Formula	Theory	Remark	Bulk static dielectric constant of the film material along the film normal	Optical permittivity ε_opt of the film material (bulk crystal, along the film normal)
film of ZrO2(110) [P2_1/c] on graphene	r²SCAN+rVV10	this method missed its lab check	21.6	5.01
film of ZrO2(111) [Fm-3m] (distorted by relaxation) on Pt(111) [Fm-3m], which rearranged	r²SCAN+rVV10	this method missed its lab check	37.8	5.33
film of ZrO2(110) [Pca2_1] on RuAl(110) [Pm-3m]	r²SCAN+rVV10	this method missed its lab check	24.4	5.11
film of ZrO2(100) [P4_2/nmc] (distorted by relaxation) on RuO2(100) [P4_2/mnm]	r²SCAN+rVV10	this method missed its lab check	65.0	5.29
film of YOF(0001) [R-3m] on TiAl(001) [P4/mmm]	r²SCAN+rVV10	this method missed its lab check	11.3	3.11
film of Ca(OH)2(0001) [P-3m1] on Ta(110) [Im-3m]	r²SCAN+rVV10	this method missed its lab check	4.34	2.49